DFT results

crystal & space group & method & B/G & longitudinal sound velocity [km/s] & transverse sound velocity [km/s] & average speed of sound [km/s] & Debye temperature [K] & minimum lattice thermal conductivity [W/(m K)] \\
\hline
rhombohedral SrBi$_{3}$Fe$_{3}$TiO$_{12}$ & R3, no. 146 & r2SCAN+U & 2.22 & 5.00 & 2.65 & 2.96 & 381 & 1.1 \\